DFT results

crystal  space group  functional  net spin moment [μB/atom]
Fe2TeO6  P42/mnm  PBE+U  0.00